Task: estimate the r2SCAN+rVV10 result for an N atom (in C6H18N3Ti; bonded to 2 C and Ti; one of 3 alike) of the adsorbed product of the step Ti(NMe2)4 → Ti(NMe2)3* + NMe2* on Cu(111) (clean surface) (areal coverage of 1.14 per square nanometer) (remark: the product may have lower forms).
Answer: shortest bond length N-C 1.44 Å, longest bond length N-C 1.45 Å, bond length N-Ti 1.90 Å and height above the adsorbate-free surface's top heavy atom 3.2 Å

Task: estimate the r2SCAN+rVV10 result for an N atom (bonded to 2 C and Ta, and to Zn of the surface) of intact adsorbed Ta(NMe2)5 on pristine am-InGaZnO4 surface (areal coverage of 0.86 per square nanometer) (remark: one small patch, and a learned potential made the glass; partly dissociated, with a bond stretched by over 18%; at best metastable, as a reacted form is lower; a bond of the surface opens).
Answer: shortest bond length N-C 1.47 Å, longest bond length N-C 1.48 Å, bond length N-Ta 2.42 Å, bond length N-Zn (to the surface) 1.99 Å and height above the adsorbate-free surface's top heavy atom 0.5 Å

Task: estimate the r2SCAN+rVV10 result for an N atom (in C5H9N2, which has no bond to the surface; bonded to 3 C; one of 2 alike) of reacted 1,3-dimethylimidazol-2-ylidene (turned into C5H9N2 (with H from the slab, with no bond to the surface)) on Ru(0001) slab with H adatoms in threefold fcc sites at full monolayer coverage (areal coverage of 0.99 per square nanometer) (remark: other products may be lower).
Answer: shortest bond length N-C 1.33 Å, longest bond length N-C 1.45 Å and height above the adsorbate-free surface's top heavy atom 3.6 Å

Q: What does r2SCAN+rVV10 give for an N atom (bonded to 2 C and Hf; one of 2 alike) of intact adsorbed Hf(NMe2)4 on (-111)-oriented monoclinic HfO2 after surface hydroxylation (2.3 × 10¹⁴ terminal and 2.3 × 10¹⁴ bridging OH groups/cm²) (areal coverage of 0.76 per square nanometer) (remark: at best metastable, as a reacted form is lower)?
A: The shortest bond length N-C is 1.44 Å, the longest bond length N-C is 1.45 Å, the bond length N-Hf is 2.06 Å and the height above the adsorbate-free surface's top heavy atom is 3.1 Å.